Relaxed structures from a DFT study of interstitial Na at the C core of the Frank partial of vacancy type in SiC (P63mc)

They can include metastable forms and reference structures, such as a clean host or a free molecule. Learned potentials proposed many of the starting structures, and made any amorphous part.

The defect in the dipole's cell (C360NaSi360, charge -1), relaxed in r2SCAN:
721
Lattice="15.9459 -19.0004 0.0069 16.0182 19.0004 0.1043 0 0 12.3107" pbc="T T T"
C 15.937 -9.075 0.035
Si 14.179 -8.368 0.029
Si 19.47 -8.427 0.049
C 10.746 -3.782 0.029
C 14.198 -6.491 0.055
C 19.48 -6.54 0.071
Si 15.981 -5.928 0.069
Si 21.234 -5.86 0.073
C 16.035 -4.059 0.1
C 21.254 -3.995 0.091
Si 17.797 -3.436 0.105
Si 12.571 -3.33 0.086
C 17.887 -1.565 0.141
C 12.8 -1.512 0.107
Si 16.145 -0.938 0.145
Si 21.361 -0.913 0.145
C 14.308 3.413 0.127
C 19.495 3.42 0.144
Si 10.777 3.803 0.097
Si 21.25 3.988 0.141
Si 16.042 4.057 0.13
C 10.709 5.648 0.083
C 21.277 5.848 0.105
C 16.018 5.932 0.107
Si 12.473 6.395 0.095
Si 17.775 6.57 0.107
C 12.474 8.27 0.082
C 17.77 8.462 0.088
Si 10.663 8.695 0.068
Si 15.994 9.08 0.084
Si 11.101 -0.864 0.197
C 11.172 0.943 0.191
C 16.149 0.929 0.165
Si 14.417 1.548 0.163
Si 19.541 1.55 0.208
C 21.278 0.916 0.295
Si 9.396 1.228 0.351
C 25.259 0.461 1.348
Na 8.468 -0.931 1.435
C 4.466 -0.361 1.422
C 16.779 -16.754 1.488
C 18.619 -14.197 1.53
C 13.233 -14.041 1.51
Si 15.033 -13.49 1.524
Si 20.407 -13.504 1.548
C 15.043 -11.573 1.549
C 9.731 -11.106 1.526
Si 13.288 -10.828 1.544
C 7.944 -8.398 1.513
Si 11.518 -8.161 1.548
C 6.168 -5.673 1.499
Si 7.983 -5.213 1.493
C 8.034 -3.288 1.466
C 2.616 -2.906 1.47
Si 4.448 -2.317 1.464
Si 24.23 -1.102 1.538
Si 0.782 0.322 1.453
Si 6.268 0.32 1.453
Si 27.184 0.53 1.486
C 6.352 2.341 1.518
Si 2.664 2.877 1.492
C 20.401 -11.575 1.569
Si 18.607 -10.991 1.564
C 18.597 -9.091 1.582
C 13.269 -8.939 1.561
C 23.922 -8.732 1.594
Si 16.829 -8.454 1.58
Si 22.115 -8.296 1.593
C 16.844 -6.566 1.605
C 22.116 -6.429 1.608
C 11.524 -6.288 1.567
Si 18.608 -5.933 1.613
Si 13.337 -5.829 1.597
Si 23.864 -5.706 1.598
C 18.649 -4.061 1.639
C 13.397 -3.978 1.639
C 23.844 -3.886 1.596
Si 15.183 -3.416 1.646
Si 20.397 -3.402 1.639
Si 9.969 -3.118 1.611
Si 25.497 -2.975 1.592
C 29.105 -2.933 1.572
C 30.885 -0.307 1.554
C 27.364 2.518 1.57
Si 29.187 3.024 1.587
Si 8.062 3.415 1.564
Si 23.877 3.798 1.578
C 8.015 5.298 1.575
C 23.933 5.643 1.592
C 13.384 5.855 1.639
Si 25.755 5.999 1.608
Si 9.783 6.133 1.614
Si 15.134 6.541 1.642
Si 20.417 6.505 1.641
C 9.797 8.009 1.607
Si 7.979 8.391 1.59
C 15.128 8.427 1.626
C 20.418 8.386 1.625
Si 23.994 8.717 1.617
Si 13.334 8.951 1.619
Si 18.655 9.073 1.625
C 13.32 10.849 1.602
C 18.638 10.969 1.61
Si 11.511 11.304 1.595
Si 22.205 11.414 1.614
Si 16.856 11.631 1.606
C 11.494 13.218 1.587
C 16.834 13.553 1.59
Si 13.214 14.089 1.582
Si 18.631 14.168 1.593
Si 14.966 16.754 1.567
C 15.295 -1.555 1.688
C 20.497 -1.542 1.678
C 10.45 -1.446 1.714
Si 13.556 -0.929 1.711
Si 18.737 -0.937 1.685
C 13.619 0.922 1.714
C 18.702 0.927 1.739
Si 11.902 1.521 1.729
Si 16.963 1.56 1.712
C 11.703 3.344 1.656
C 16.901 3.438 1.676
C 22.093 3.358 1.685
Si 13.428 4.001 1.662
Si 18.644 4.054 1.679
C 18.644 5.93 1.65
Si 22.168 1.513 1.873
Si 9.266 1.254 2.798
Si 24.478 1.274 2.833
C 14.038 -16.694 3.018
Si 15.872 -16.1 3.032
C 8.829 -5.969 3.044
Si 5.288 -4.973 3.034
C 5.289 -3.051 3.017
Si 7.103 -2.566 3.019
C 6.997 -0.569 2.996
C 1.691 -0.329 2.99
C 28.055 -0.271 3.048
Si 3.532 0.303 2.996
C 3.574 2.24 3.027
C 15.914 -14.174 3.059
Si 17.714 -13.555 3.072
Si 12.383 -13.302 3.053
C 17.718 -11.635 3.097
C 12.385 -11.39 3.078
Si 15.944 -10.97 3.093
Si 21.262 -10.873 3.118
Si 10.637 -10.576 3.069
C 15.936 -9.075 3.113
C 21.25 -8.986 3.127
C 10.601 -8.69 3.082
Si 14.179 -8.369 3.107
Si 19.471 -8.429 3.127
Si 24.798 -8.033 3.135
Si 8.843 -7.861 3.053
C 14.198 -6.492 3.132
C 19.481 -6.542 3.148
C 24.799 -6.163 3.136
Si 15.981 -5.928 3.147
Si 10.67 -5.62 3.125
Si 26.52 -5.266 3.133
Si 22.991 -3.314 3.134
C 26.491 -3.337 3.128
Si 28.154 -2.333 3.106
C 23.159 -1.418 3.109
Si 29.955 0.354 3.088
Si 5.386 2.94 3.064
C 9.027 3.041 3.103
C 24.698 3.091 3.096
Si 26.544 3.322 3.118
C 5.379 4.9 3.081
C 26.602 5.242 3.143
Si 7.115 5.772 3.127
Si 23.075 6.325 3.143
C 7.125 7.677 3.131
Si 10.662 8.692 3.149
C 10.663 10.572 3.136
C 15.972 10.98 3.147
Si 14.173 11.554 3.14
Si 19.53 11.574 3.149
C 14.141 13.494 3.125
C 19.508 13.485 3.135
Si 15.921 14.185 3.126
C 15.89 16.113 3.11
Si 17.712 16.746 3.112
Si 21.234 -5.861 3.15
C 16.034 -4.059 3.18
C 21.255 -3.996 3.169
C 10.728 -3.795 3.2
Si 17.795 -3.436 3.184
Si 12.546 -3.324 3.193
C 17.883 -1.564 3.22
Si 16.14 -0.937 3.229
Si 21.362 -0.913 3.223
C 11.023 0.934 3.229
C 14.3 3.412 3.211
C 19.496 3.421 3.222
Si 10.757 3.811 3.175
Si 21.25 3.988 3.219
Si 16.035 4.055 3.211
C 10.708 5.655 3.159
C 21.277 5.848 3.183
C 16.014 5.931 3.187
Si 12.469 6.395 3.172
Si 17.773 6.569 3.186
C 23.077 8.198 3.153
C 12.474 8.27 3.159
C 17.769 8.46 3.167
Si 21.321 8.951 3.16
Si 15.993 9.077 3.163
C 21.3 10.839 3.151
C 12.721 -1.5 3.295
Si 10.967 -0.867 3.288
C 16.134 0.93 3.255
Si 14.395 1.547 3.256
Si 19.542 1.55 3.288
C 21.279 0.916 3.373
C 8.143 0.199 3.704
C 25.26 0.46 4.425
C 7.975 -3.355 4.548
C 4.388 -0.358 4.538
Si 0.77 0.32 4.537
Si 6.238 0.277 4.459
C 16.773 -16.755 4.569
C 18.616 -14.197 4.61
C 13.233 -14.042 4.588
Si 15.033 -13.491 4.601
Si 20.405 -13.506 4.631
C 15.044 -11.574 4.627
C 9.731 -11.107 4.605
Si 18.607 -10.992 4.643
Si 13.289 -10.829 4.621
C 13.271 -8.942 4.64
C 7.942 -8.399 4.592
Si 11.519 -8.167 4.632
C 6.149 -5.697 4.576
Si 7.96 -5.25 4.57
C 2.596 -2.916 4.552
Si 4.417 -2.313 4.553
Si 24.231 -1.103 4.615
C 30.878 -0.309 4.634
Si 27.184 0.53 4.564
C 6.283 2.332 4.594
C 27.364 2.518 4.648
Si 2.658 2.878 4.575
Si 14.961 16.752 4.646
C 20.399 -11.576 4.651
C 18.598 -9.093 4.66
C 23.924 -8.737 4.673
Si 16.83 -8.456 4.658
Si 22.117 -8.299 4.671
C 16.846 -6.568 4.682
C 22.118 -6.432 4.685
C 11.53 -6.299 4.659
Si 18.61 -5.934 4.69
Si 13.342 -5.837 4.676
Si 23.865 -5.707 4.676
C 18.65 -4.062 4.716
C 13.407 -3.991 4.72
C 23.844 -3.887 4.673
Si 15.185 -3.416 4.726
Si 20.398 -3.402 4.716
Si 9.819 -3.063 4.699
Si 25.497 -2.975 4.669
C 29.102 -2.935 4.651
Si 29.186 3.023 4.665
Si 8.037 3.291 4.65
C 11.67 3.328 4.731
Si 23.879 3.798 4.655
Si 13.406 3.987 4.74
C 8.025 5.227 4.67
C 23.934 5.642 4.67
C 13.373 5.843 4.716
C 18.643 5.93 4.728
Si 25.755 5.998 4.686
Si 9.774 6.107 4.695
Si 15.126 6.535 4.721
Si 20.417 6.505 4.719
C 9.796 7.993 4.688
Si 7.981 8.385 4.672
C 15.124 8.423 4.704
C 20.418 8.386 4.703
Si 23.994 8.716 4.695
Si 13.331 8.946 4.698
Si 18.654 9.07 4.704
C 13.319 10.845 4.682
C 18.636 10.965 4.69
Si 11.51 11.302 4.674
Si 22.196 11.402 4.692
Si 16.853 11.628 4.685
C 11.493 13.217 4.666
C 16.828 13.548 4.67
Si 13.213 14.088 4.661
Si 18.623 14.162 4.671
C 15.297 -1.552 4.773
C 20.498 -1.542 4.756
Si 13.565 -0.916 4.797
Si 18.738 -0.936 4.763
C 13.535 0.932 4.79
C 18.702 0.929 4.817
Si 11.768 1.502 4.789
Si 16.962 1.562 4.79
C 16.9 3.439 4.754
C 22.095 3.358 4.762
Si 18.644 4.054 4.756
C 9.932 -1.247 4.884
Si 22.171 1.514 4.95
C 8.617 -0.268 5.07
C 7.174 -0.662 5.827
Si 24.479 1.273 5.91
Si 7.126 -2.56 6.045
C 14.036 -16.694 6.097
Si 15.869 -16.1 6.112
C 15.912 -14.174 6.137
Si 12.383 -13.302 6.131
Si 10.637 -10.579 6.148
Si 8.846 -7.862 6.132
C 8.831 -5.969 6.12
Si 5.29 -4.973 6.108
C 5.301 -3.051 6.089
C 1.674 -0.329 6.082
C 28.053 -0.272 6.128
Si 3.509 0.298 6.067
C 3.561 2.238 6.115
Si 5.378 2.934 6.128
Si 17.712 -13.555 6.151
C 17.717 -11.635 6.176
C 12.384 -11.391 6.156
Si 15.943 -10.971 6.171
Si 21.264 -10.879 6.196
C 15.938 -9.077 6.19
C 21.253 -8.99 6.205
C 10.599 -8.693 6.162
Si 14.18 -8.37 6.185
Si 19.473 -8.431 6.204
Si 24.799 -8.035 6.212
C 14.202 -6.495 6.211
C 19.483 -6.544 6.225
C 24.799 -6.164 6.214
Si 15.984 -5.93 6.224
Si 21.236 -5.862 6.227
Si 10.665 -5.591 6.191
Si 26.519 -5.266 6.211
C 21.256 -3.997 6.245
C 10.712 -3.737 6.244
Si 22.993 -3.314 6.211
C 26.491 -3.337 6.206
Si 28.153 -2.334 6.184
C 23.161 -1.418 6.185
Si 29.951 0.353 6.169
C 8.972 2.847 6.216
C 24.698 3.09 6.174
Si 26.544 3.321 6.196
C 5.373 4.894 6.168
C 26.602 5.241 6.221
C 10.685 5.605 6.24
Si 7.118 5.75 6.2
Si 23.076 6.325 6.221
Si 12.455 6.374 6.25
C 7.127 7.662 6.207
C 23.077 8.197 6.232
C 12.468 8.256 6.237
C 17.768 8.459 6.246
Si 10.659 8.685 6.226
Si 21.321 8.949 6.24
Si 15.991 9.076 6.241
C 10.663 10.568 6.213
C 21.299 10.836 6.233
C 15.971 10.978 6.226
Si 14.172 11.552 6.218
Si 19.53 11.574 6.227
C 14.14 13.493 6.204
C 19.508 13.486 6.213
Si 15.919 14.184 6.205
C 15.885 16.111 6.191
Si 17.705 16.746 6.192
C 16.039 -4.061 6.257
Si 17.799 -3.436 6.261
Si 12.55 -3.344 6.258
C 17.886 -1.563 6.298
C 12.692 -1.517 6.329
Si 16.143 -0.934 6.304
Si 21.366 -0.913 6.299
C 16.119 0.933 6.321
Si 14.371 1.551 6.317
C 14.294 3.413 6.284
C 19.498 3.422 6.298
Si 10.721 3.738 6.259
Si 21.252 3.988 6.296
Si 16.032 4.056 6.285
C 21.278 5.848 6.26
C 16.012 5.93 6.264
Si 17.771 6.568 6.263
Si 10.972 -0.892 6.369
C 10.992 0.902 6.368
C 21.283 0.916 6.449
Si 9.158 0.981 6.427
Si 19.547 1.552 6.362
Si 6.343 0.188 7.436
C 25.259 0.461 7.503
Si 7.969 -5.239 7.644
C 7.991 -3.34 7.605
C 2.609 -2.911 7.627
Si 4.438 -2.321 7.611
C 4.47 -0.371 7.558
Si 0.767 0.321 7.617
Si 27.183 0.53 7.643
C 6.338 2.284 7.644
C 16.771 -16.754 7.651
C 18.613 -14.196 7.689
C 13.233 -14.042 7.666
Si 15.031 -13.49 7.679
Si 20.402 -13.506 7.709
C 15.042 -11.573 7.705
C 20.398 -11.577 7.729
C 9.73 -11.109 7.682
Si 18.606 -10.992 7.72
Si 13.287 -10.828 7.699
C 18.599 -9.093 7.738
C 13.268 -8.938 7.716
C 23.926 -8.739 7.749
Si 16.831 -8.457 7.735
C 7.943 -8.398 7.67
Si 22.118 -8.3 7.748
Si 11.516 -8.158 7.705
C 11.525 -6.28 7.726
C 6.159 -5.688 7.652
Si 25.497 -2.975 7.748
C 29.102 -2.934 7.729
Si 24.231 -1.103 7.693
C 30.875 -0.308 7.717
C 27.364 2.518 7.727
Si 2.655 2.878 7.653
Si 29.186 3.024 7.744
Si 8.035 3.293 7.745
Si 23.878 3.797 7.733
C 8.03 5.217 7.747
C 23.933 5.642 7.748
Si 7.982 8.382 7.744
C 11.493 13.216 7.743
C 16.832 13.551 7.747
Si 13.213 14.088 7.739
Si 18.629 14.166 7.747
Si 14.961 16.753 7.726
C 16.849 -6.569 7.758
C 22.118 -6.432 7.763
Si 18.612 -5.935 7.767
Si 13.343 -5.837 7.751
Si 23.865 -5.707 7.753
C 18.654 -4.063 7.791
C 13.405 -3.989 7.791
C 23.844 -3.887 7.751
Si 15.187 -3.419 7.798
Si 20.401 -3.402 7.792
Si 9.817 -3.021 7.776
C 15.285 -1.553 7.837
C 20.504 -1.543 7.83
Si 18.747 -0.936 7.835
C 11.674 3.318 7.808
C 16.903 3.441 7.825
C 22.094 3.358 7.84
Si 13.407 3.988 7.814
Si 18.646 4.055 7.831
C 13.371 5.842 7.794
C 18.644 5.93 7.805
Si 25.754 5.997 7.764
Si 9.776 6.098 7.772
Si 15.125 6.535 7.798
Si 20.417 6.505 7.797
C 9.797 7.986 7.764
C 15.123 8.422 7.782
C 20.418 8.386 7.782
Si 23.994 8.716 7.773
Si 13.329 8.942 7.774
Si 18.655 9.073 7.782
C 13.318 10.843 7.758
C 18.638 10.969 7.77
Si 11.51 11.302 7.751
Si 22.2 11.406 7.77
Si 16.855 11.63 7.762
Si 13.551 -0.917 7.855
C 13.554 0.928 7.863
C 18.705 0.929 7.886
Si 11.8 1.496 7.888
Si 16.966 1.564 7.854
C 9.952 -1.187 7.957
Si 22.171 1.514 8.028
C 8.767 -0.078 8.196
C 7.288 -0.564 8.83
Si 24.478 1.274 8.988
Si 7.182 -2.518 9.094
C 1.71 -0.326 9.145
Si 3.565 0.301 9.119
C 14.036 -16.693 9.177
Si 15.869 -16.099 9.19
C 15.911 -14.173 9.216
Si 17.711 -13.555 9.229
Si 12.382 -13.302 9.209
C 12.384 -11.39 9.234
Si 15.943 -10.971 9.248
Si 10.637 -10.579 9.223
C 10.599 -8.694 9.234
Si 8.849 -7.859 9.209
C 8.837 -5.963 9.194
Si 5.311 -4.953 9.184
C 5.341 -3.011 9.159
C 28.053 -0.271 9.207
Si 29.952 0.354 9.248
C 3.585 2.237 9.182
Si 5.408 2.911 9.194
C 5.381 4.881 9.234
C 17.716 -11.635 9.254
Si 21.262 -10.875 9.271
C 15.938 -9.076 9.267
C 21.252 -8.987 9.283
Si 14.181 -8.371 9.261
Si 19.472 -8.43 9.282
Si 24.799 -8.033 9.289
C 14.204 -6.496 9.284
C 19.482 -6.543 9.304
C 24.799 -6.163 9.291
Si 15.986 -5.931 9.299
Si 21.235 -5.861 9.305
Si 10.668 -5.577 9.262
Si 26.519 -5.265 9.288
C 16.043 -4.062 9.327
C 21.255 -3.996 9.324
C 10.715 -3.711 9.31
Si 17.803 -3.437 9.334
Si 12.557 -3.337 9.333
Si 22.992 -3.314 9.289
C 26.491 -3.337 9.284
Si 28.153 -2.333 9.263
C 23.16 -1.418 9.264
C 8.996 2.876 9.311
C 24.698 3.091 9.252
Si 26.543 3.322 9.275
Si 10.742 3.752 9.341
C 26.602 5.242 9.299
C 10.692 5.613 9.319
Si 7.115 5.762 9.268
C 21.278 5.848 9.338
C 16.016 5.932 9.34
Si 23.076 6.326 9.298
Si 12.461 6.379 9.329
Si 17.774 6.57 9.34
C 7.124 7.67 9.275
C 23.077 8.198 9.31
C 12.469 8.259 9.316
C 17.769 8.461 9.323
Si 10.66 8.688 9.301
Si 21.322 8.952 9.318
Si 15.993 9.078 9.318
C 10.663 10.57 9.289
C 21.302 10.84 9.311
C 15.973 10.981 9.303
Si 14.174 11.554 9.294
Si 19.537 11.582 9.305
C 14.143 13.495 9.281
C 19.524 13.502 9.29
Si 15.924 14.187 9.282
C 15.894 16.116 9.267
Si 17.718 16.749 9.266
C 17.896 -1.564 9.364
C 12.704 -1.51 9.398
Si 16.159 -0.935 9.365
Si 21.364 -0.913 9.377
C 16.143 0.932 9.387
Si 14.407 1.555 9.382
Si 19.544 1.551 9.438
C 14.305 3.416 9.352
C 19.496 3.421 9.376
Si 21.251 3.988 9.374
Si 16.04 4.058 9.359
Si 10.987 -0.867 9.46
C 11.057 0.925 9.477
C 21.28 0.916 9.526
Si 9.239 1.037 9.611
Si 6.374 0.247 10.515
C 4.501 -0.355 10.631
C 25.258 0.461 10.582
C 16.781 -16.753 10.724
C 13.232 -14.041 10.744
C 7.945 -8.394 10.747
C 6.166 -5.679 10.729
Si 7.978 -5.236 10.717
C 8.007 -3.333 10.666
C 2.623 -2.902 10.702
Si 4.454 -2.306 10.684
Si 0.787 0.323 10.687
Si 27.182 0.53 10.721
C 6.363 2.307 10.73
Si 2.667 2.877 10.725
C 18.618 -14.199 10.764
Si 15.032 -13.49 10.757
Si 20.406 -13.511 10.78
C 15.043 -11.573 10.782
C 20.4 -11.579 10.803
C 9.731 -11.106 10.76
Si 18.607 -10.992 10.797
Si 13.288 -10.828 10.777
C 18.598 -9.092 10.815
C 13.271 -8.94 10.793
C 23.924 -8.733 10.825
Si 16.829 -8.455 10.813
Si 22.117 -8.296 10.826
Si 11.519 -8.164 10.775
C 16.846 -6.567 10.837
C 22.117 -6.43 10.841
C 11.533 -6.295 10.786
Si 18.609 -5.933 10.845
Si 13.347 -5.837 10.823
Si 23.864 -5.706 10.831
C 23.844 -3.886 10.829
Si 25.497 -2.975 10.826
C 29.105 -2.932 10.806
Si 24.23 -1.102 10.772
C 30.888 -0.306 10.79
C 27.363 2.518 10.805
Si 29.185 3.025 10.822
Si 8.054 3.358 10.815
Si 23.878 3.798 10.811
C 8.022 5.26 10.816
C 23.933 5.642 10.825
Si 25.754 5.998 10.842
Si 9.78 6.117 10.847
C 9.796 7.999 10.84
Si 7.98 8.39 10.818
C 13.32 10.847 10.835
C 18.64 10.973 10.845
Si 11.511 11.304 10.827
Si 22.203 11.411 10.847
Si 16.857 11.633 10.839
C 11.494 13.218 10.82
C 16.838 13.555 10.824
Si 13.214 14.09 10.816
Si 18.637 14.172 10.824
Si 14.966 16.755 10.802
C 18.65 -4.061 10.87
C 13.417 -3.992 10.857
Si 15.197 -3.419 10.869
Si 20.398 -3.402 10.871
Si 9.833 -3.012 10.864
C 15.329 -1.557 10.894
C 20.499 -1.543 10.91
Si 13.612 -0.913 10.904
Si 18.739 -0.938 10.915
C 13.624 0.933 10.925
Si 16.967 1.561 10.935
C 11.707 3.342 10.882
C 16.902 3.439 10.904
C 22.093 3.358 10.918
Si 13.432 4 10.89
Si 18.645 4.054 10.909
C 13.383 5.852 10.871
C 18.645 5.93 10.882
Si 15.133 6.541 10.875
Si 20.417 6.506 10.875
C 15.127 8.427 10.859
C 20.419 8.388 10.859
Si 23.995 8.719 10.85
Si 13.333 8.948 10.851
Si 18.656 9.075 10.859
C 9.977 -1.169 11.047
C 18.705 0.927 10.966
Si 11.896 1.526 10.956
Si 22.168 1.513 11.106
C 8.796 -0.046 11.361
C 7.301 -0.559 11.884
Si 7.162 -2.549 12.143
Si 24.477 1.274 12.067
C 5.333 -3.012 12.235
C 1.717 -0.325 12.22
Si 3.57 0.304 12.198
C 14.038 -16.693 12.251
Si 15.873 -16.099 12.265
C 15.914 -14.174 12.292
Si 17.714 -13.555 12.305
Si 12.382 -13.301 12.287
C 17.718 -11.635 12.33
C 12.384 -11.39 12.311
Si 15.943 -10.97 12.326
Si 21.259 -10.868 12.347
Si 10.637 -10.575 12.301
C 10.602 -8.688 12.311
Si 8.846 -7.855 12.288
C 8.835 -5.959 12.274
Si 10.678 -5.611 12.319
Si 5.31 -4.957 12.263
Si 28.155 -2.332 12.339
C 23.158 -1.418 12.342
C 28.056 -0.27 12.282
Si 29.956 0.355 12.322
C 3.592 2.239 12.259
Si 5.413 2.923 12.275
C 9.039 3.002 12.346
C 24.697 3.091 12.329
C 5.384 4.888 12.311
Si 7.108 5.79 12.342
C 15.898 16.117 12.343
Si 17.724 16.75 12.342
C 21.248 -8.982 12.36
Si 24.798 -8.032 12.367
C 24.799 -6.162 12.369
Si 26.52 -5.265 12.366
Si 22.991 -3.313 12.367
C 26.491 -3.336 12.362
Si 26.543 3.322 12.352
C 26.602 5.243 12.377
Si 23.075 6.326 12.376
C 7.121 7.689 12.351
C 23.077 8.199 12.386
Si 21.322 8.954 12.395
C 10.664 10.574 12.367
C 21.304 10.844 12.388
C 15.973 10.983 12.379
Si 14.174 11.556 12.372
Si 19.537 11.582 12.383
C 14.144 13.497 12.357
C 19.524 13.502 12.368
Si 15.925 14.188 12.359
